DFT results

Task: estimate the DFT (r2SCAN) result for CdIn4P4Se in R3m, No. 160.
Answer: energy of formation -0.44 eV per atom

Task: estimate the hybrid DFT (HSE06) result for Y2OH4 in R-3m.
Answer: energy of formation -1.36 eV per atom

Q: What does rev-vdW-DF2 give for BaCa3CdTe5 in Cm (remark: doubtful: it includes the strain energy of another functional's geometry)?
A: The energy of formation is -1.38 eV per atom.

Q: What does DFT (r2SCAN) give for Ta2MoAsP2 in Amm2, No. 38?
A: The energy of formation is -0.76 eV per atom.

Q: What does DFT-PBEsol give for D022 titanium trialuminide?
A: The energy of formation is -0.41 eV per atom.
Experimentally, it has a formation enthalpy of -146.4 kJ/mol (DO22, 298 K).

Q: What does DFT (r2SCAN) give for ZnLaPt in P4/nmm, No. 129?
A: The energy of formation is -0.91 eV per atom.

Q: What does optB86b-vdW give for BaZnIn3 in I-4m2, No. 119?
A: The energy of formation is -0.35 eV per atom.

Q: What does vdW-DF-C09 give for Zr2Ir3Al2 in R-3m, No. 166 (remark: doubtful: it includes the strain energy of another functional's geometry)?
A: The energy of formation is -0.80 eV per atom.

Q: What does TM give for Cd2Si2Bi3Sb in C2, No. 5 (remark: doubtful: this method may have relaxed the cell to another structure than the given one)?
A: The energy of formation is 0.27 eV per atom.

Task: estimate the DFT (LDA) result for LiScAgAl in F-43m, No. 216.
Answer: energy of formation -0.41 eV per atom

Q: What does DFT (r2SCAN) give for MoCdInF6 in P312, No. 149?
A: The energy of formation is -2.33 eV per atom.

Q: What does rVV10 give for HfSn2SSe5 in P3m1, No. 156?
A: The energy of formation is -0.65 eV per atom.

Task: estimate the DFT (r2SCAN) result for Cd2SSe in Pmc21, No. 26.
Answer: energy of formation -0.79 eV per atom

Q: What does MS1 give for ZrGe5N8 in R-3m, No. 166?
A: The energy of formation is -0.11 eV per atom.

Q: What does hybrid DFT (HSE06) give for Rb2Zn2AsSb in P-6m2, No. 187?
A: The energy of formation is -0.47 eV per atom.

Task: estimate the hybrid DFT (HSE06) result for TiTaSi2 in Pmc21 (remark: doubtful: it includes the strain energy of another functional's geometry).
Answer: energy of formation -0.68 eV per atom

Q: What does vdW-DF2 give for AlAgCu2 in P4mm?
A: The energy of formation is -0.05 eV per atom.

Task: estimate the DFT (LDA) result for Ga4AlN4Sb in Imm2 (remark: doubtful: it includes the strain energy of another functional's geometry).
Answer: energy of formation -0.51 eV per atom

Task: estimate the DFT (r2SCAN) result for TiMo2TaSi4 in Pmm2, No. 25.
Answer: energy of formation -0.29 eV per atom

Q: What does optB88-vdW give for AuPd2Zn in I4/mmm?
A: The energy of formation is -0.33 eV per atom.

Q: What does MS-PBEl give for TiAuGa2 in P4/mmm, No. 123?
A: The energy of formation is -0.51 eV per atom.

Task: estimate the DFT-PBEsol result for Hf2SnSTe4Se in P1, No. 1 (remark: doubtful: it includes the strain energy of another functional's geometry).
Answer: energy of formation -0.67 eV per atom

Task: estimate the rMS-RPBEl result for SrAgPtSi2 in I-4m2, No. 119.
Answer: energy of formation -0.51 eV per atom

Task: estimate the PET-OMAD-S (machine-learned potential) result for AuPdSn in P4/nmm.
Answer: energy of formation -0.34 eV per atom

Task: estimate the DFT (r2SCAN) result for CuInGeTe3Se in P1, No. 1.
Answer: energy of formation -0.28 eV per atom

Q: What does DFT (LDA) give for W2Al in I4/mcm, No. 140?
A: The energy of formation is 0.19 eV per atom.

Task: estimate the PET-MAD-S 1.6 (machine-learned potential) result for ditantalum hydride in I41/amd, No. 141.
Answer: energy of formation -0.09 eV per atom
As measured, Ta2H (phase not stated) has a formation enthalpy of -32.6 kJ/mol (single crystal, 298 K).

Q: What does hybrid DFT (HSE06) give for Cs4Rb2PAs in P-6m2, No. 187 (remark: doubtful: it includes the strain energy of another functional's geometry)?
A: The energy of formation is -0.23 eV per atom.

Task: estimate the DFT (r2SCAN) result for PbSi2Ge3 in P3m1, No. 156.
Answer: energy of formation 0.19 eV per atom

Task: estimate the r2SCAN+rVV10 result for CdGePAs in I212121, No. 24.
Answer: energy of formation -0.14 eV per atom

Q: What does hybrid DFT (HSE06) give for CaLa2Zn in P4mm (remark: doubtful: it includes the strain energy of another functional's geometry)?
A: The energy of formation is -0.10 eV per atom.

Q: What does hybrid DFT (HSE06) give for Sc3BiSbTe in C2/c, No. 15?
A: The energy of formation is -1.12 eV per atom.